| Formula | Space group | Case | Theory | Remark | Result |
|---|---|---|---|---|---|
| gaseous ZrCpF | - | name: (cyclopentadienyl)fluorozirconium | ωB97X-D3(BJ) | - | vibrational zero-point energy 2.326 eV |
| reaction AlH* → Al* + H* on Al-terminated γ-TiAl(110) | - | - | r2SCAN+rVV10//rev-vdW-DF2 | this method puts whole depositions too far uphill; the slab's lower magnetic state isn't used | reaction energy relative to isolated adsorbed species, without coadsorbate interactions 0.21 eV |
| wurtzite ZnO with Li on 25% of the cation sites and Sc on 25% of the cation sites | - | stress-free, one quasi-random Zn24Li12Sc12O48 cell | DFT (r2SCAN) | the same calculation in HSE06 missed its lab check | computed band gap (counting any defect levels) 2.02 eV |
| rock salt GaN with Zn on 12.5% of the cation sites and Hf on 12.5% of the cation sites | - | stress-free, one quasi-random Ga36Zn6Hf6N48 cell | r2SCAN+rVV10 | - | effective coordination number of Ga 5.9; mean bond length at Ga sites 2.115 Å; effective coordination number of Hf 5.9; mean bond length at Hf sites 2.173 Å; effective coordination number of Zn 5.8; mean bond length at Zn sites 2.198 Å |
| Cl/Si(100)-(2×1) (1 Cl per dimer atom, then Cl → F at 5.1 nm⁻²) | - | recoil ejection of SiF from the surface, kick along the outward normal to the group SiF as a whole, which has 3 Si-Si bonds to the surface and whose Si lies 1.93 Å below the highest atom, 1.18 nm² cell at 0 K, one trajectory after a recoil of 8.482 eV | r2SCAN molecular dynamics | - | normal kinetic energy of SiF at 103.2 fs 1.10 eV; normal kinetic energy of SiF at 126.07 fs 0.86 eV; normal kinetic energy of SiF at 155.49 fs 0.71 eV |
| the reaction NH3* + F* → NH2* + HF* on Mo(321) precovered with 7.2 F per nm² | - | 1.11 nm² cell | r2SCAN+rVV10//rev-vdW-DF2 | not checked against measurements; an adsorbed state may be short-lived | reaction energy relative to isolated adsorbed species, without coadsorbate interactions 1.09 eV |
| YPtAl | Pnma | r2SCAN structure, axes b < a < c | HSE06 + Boltzmann transport with a constant mean free path | not checked against measurements | transverse ordinary magnetoresistance Δρ/ρ_0 (three-axis mean, B × mean free path = 100 T·nm) 2.2 %; transverse ordinary magnetoresistance Δρ/ρ_0 (three-axis mean, B × mean free path = 1000 T·nm) 45 %; orbital LMR at B × MFP = 100 T nm (mean of three axes) 0.84 %; orbital LMR at B × MFP = 1000 T nm (mean of three axes) 13 % |
| acid hydrolysis of the Si–F bond in SiH(SiH3)2–F (a cluster model of halogen-etched silicon) by H3O⁺ in aqueous solution | - | 3 further explicit waters, etchant at 1 mol/L, associative path | LC-ωPBE-D3(BJ)/SMD//B3LYP-D4 | this method missed its lab check; probably too high, as the hydronium must stay beside the bond | ΔG‡ at 25 °C (maximum rise in G from the reactants or any prior minimum) 85.9 kJ/mol; log10 of the pseudo-first-order Eyring rate constant per bond in s⁻¹ at 25 °C and 1 mol/L etchant -2.3 |
| splitting of chemisorbed Al(C2H5)Br into adsorbed Al(C2H5) and a bromine adatom on Al-terminated Al3Ti(110) | - | - | harmonic transition-state theory on optB88-vdW//rev-vdW-DF2 | the same calculation in rev-vdW-DF2 missed its lab check on barriers | log10 of the rate constant of the forward reaction in s⁻¹ at 200 °C 10.8; log10 of the rate constant of the forward reaction in s⁻¹ at 300 °C 11.1; log10 of the rate constant of the forward reaction in s⁻¹ at 400 °C 11.3; log₁₀(k_−1/s⁻¹), reverse step, per site with θ = 1 for each reacting adsorbate, T = 300 °C 12.6 |
| Ga2O3 in the amorphous phase | - | Ga atom (bonded to 5 O; 3.58 Å from the defect) at interstitial H (charge -1; as H on metal; nearest metals Ga at 1.5 Å, Ga at 1.9 Å, Ga at 2.9 Å, Ga at 3.2 Å and Ga at 3.3 Å) | DFT (r2SCAN) | not checked against measurements; a learned potential made the glass; usually not the lowest form at this charge; without the cell's charged background, about 0.2 eV higher per unit of positive charge; with the core hole its sign may differ | initial-state Ga 1s core-level shift (CLS) from the mean Ga binding energy in the defect-free film -0.04 eV; initial-state chemical shift of the Ga 1s XPS binding energy from the same atom's defect-free value -0.07 eV |
| the product complex of the gas-phase ligand exchange Al(CH3)2Cl + Zn(C2H5)2 → Al(C2H5)(CH3)2 + Zn(C2H5)Cl | - | singlet | ωB97X-D3(BJ) | - | interatomic distance R(Al-Cl) for the bond cleaved during the reaction 2.27 Å; Mayer bond order of the reaction's scissile Al–Cl bond 0.63; interatomic distance R(Zn-C) for the bond cleaved during the reaction 3.47 Å; Mayer bond order of the reaction's scissile Zn–C bond 0.00; separation of the aluminum and carbon atoms between which the reaction forms a bond 1.96 Å; Mayer bond order of the Al–C bond formed in the reaction 1.03 |
| the reaction Mo(OH)* + H* → Mo* + H2O* on Mo/Si-terminated tetragonal MoSi2(110) | - | - | harmonic transition-state theory on rev-vdW-DF2 | this method missed its lab check on barriers; the saddle is only one stage's, and another may be higher; DFT didn't follow the whole path | log10 of the forward rate constant in s⁻¹ at 200 °C, per site at unit coverages -2.9; log10 of the forward rate constant in s⁻¹ at 300 °C, per site at unit coverages -0.2; log10 of the forward rate constant in s⁻¹ at 400 °C, per site at unit coverages 1.6; log₁₀(k_−1/s⁻¹), reverse step, per site with θ = 1 for each reacting adsorbate, T = 300 °C 10.0 |
| Si28B6P4O75 glass (a borophosphosilicate with Si, B and P in the atomic proportions 14:3:2) | - | reaction P-O + H2O → P-OH + H-O of one molecule with one P-O bond, at one 1.58 Å bond picked for a low transition state, with the attacked P bonded to 4 O, and the leaving O to 1 P and 1 Si at an angle of 131° to the bond, at the transition state | r2SCAN+rVV10 | the glass is a bond-switching model; other bonds change too; the highest of 3 saddles; the H passes by way of another atom; a higher saddle may lie on the way | net atomic charge on the attacked P (Bader) 3.76 e; Bader charge on the leaving O atom -1.52 e; Bader charge on the O atom of the molecule -1.42 e; q_Bader(transferred H) 0.69 e |
| the gas-phase dissociative ionization e⁻ + AlI → Al + I⁺ + 2 e⁻ | - | - | CCSD(T)//ωB97X-D3(BJ) | not checked against measurements | reaction threshold energy from thermochemistry at 0 K 13.87 eV |
| wurtzite GaN with B on 8.33% of the cation sites | - | (0001) film at 0% biaxial strain, one quasi-random Ga44B4N48 cell, uniform polarization reversal through the layered hexagonal structure | DFT (LDA) | not checked against measurements | barrier height for polarization switching 497.8 meV per formula unit; reaction energy of polarization switching, E_final − E_initial, without dopant rearrangement 0.0 meV per formula unit |
| Ru(CH3NC(CH3)NCH2) adsorbed on Ru(0001) | - | - | rev-vdW-DF2 | - | intra-adsorbate C–C bond length 1.51 Å; adsorbate Ru–N bond length 2.02 Å |
| second saddle point on the pathway for aqueous-phase Si–N cleavage by H3PO4 in a Si(OH)3–N(SiH3)2 cluster representing silicon nitride | - | 3 further explicit waters, etchant at 1 mol/L, associative path; at this point: Si-N breaks | ωB97M-V/SMD//B3LYP-D4 | - | Wiberg bond order (WBO) of the silicon–nitrogen bond to the leaving group 0.21; IAO atomic charge at the Si centre 1.88 e; leaving N atom charge (IAO) -1.13 e |
| polar orthorhombic (Pca21) HfO2 with Sr on 3.12% of the cation sites and compensating vacancies on 1.56% of the O sites | - | (111) film at +1% biaxial strain, one quasi-random Hf31SrO63 cell, single domain, axis 1 the long one and 3 along the polarization as counted from fluorite | r2SCAN+rVV10 | not checked against measurements | elastic constant C11 357 GPa; elastic constant C22 383 GPa; elastic constant C33 382 GPa; elastic constant C23 121 GPa; elastic constant C13 103 GPa; elastic constant C12 133 GPa |
| gaseous V(OMe)⁻ | - | quartet, anion of: methoxovanadium | ωB97X-D3(BJ) | - | V–O interatomic distance 1.867 Å |
| reactant complex of the gas-phase abstraction Cu(iPr-amd) + CH3 → Cu(CH3CH(CH2)NC(CH3)NCH(CH3)CH3) + CH4 | - | doublet; iPr-amd: N,N'-diisopropylacetamidinate | ωB97M-V//ωB97X-D3(BJ) | not checked against measurements | enthalpy relative to the separated reactants at 298 K -157.4 kJ/mol |
| amorphous SiO2 with 4.1 OH per nm² | - | band of the bend of OH bonded to Si (mixed with the Si-O stretch of OH bonded to Si; motion of the slab's own bonds; the 2nd highest in wavenumber of 4 such; one mode per cell) at the reacting site before the step O-H* + SiMe2(NMe2)2 → O-SiMe(NMe2)2* + CH4, 1.5 nm² cell | rev-vdW-DF2 | not checked against measurements; one small patch, and a learned potential made the glass | IR intensity per cell from the dynamic dipole normal to the surface 0.0 km/mol |
| bond scission in a free Zr(OH)2 molecule to form Zr(OH) and OH | - | - | PBE0-D3(BJ)//ωB97X-D3(BJ) | not checked against measurements; a ground state's spin is unsure | bond cleavage energy at 0 K 5.50 eV |
| a shorted capacitor of polar (Pca21) Hf0.5Zr0.5O2 (001) between W(110) electrodes | - | 8 cation planes thick, ordered alloy, at +2% biaxial strain, bcc W strained to fit the film, abrupt single-domain model, polarization counted from cubic fluorite | r2SCAN+rVV10 | not checked against measurements | E_⊥ in the film (normal to the film plane, negative if opposing P) 2.0 MV/cm |
| α-AlF3(01-12) with an added AlF3 monomer | - | reaction Al(Me2amd)2* + F* + H(Me2amd)(g) → Al(Me2amd)3* + HF(g) (Me2amd = N,N'-dimethylacetamidinate) at the added Al atom (originally bonded to 5 F), 1.92 nm² cell | RPBE//r2SCAN+rVV10 | not checked against measurements; a state may be metastable | reaction energy for uptake of the ligand 2.13 eV |